DFT results

LaFe3O6 (Pna21) was studied in r²SCAN+U+rVV10, where its density ρ equals 5.49 g/cm3.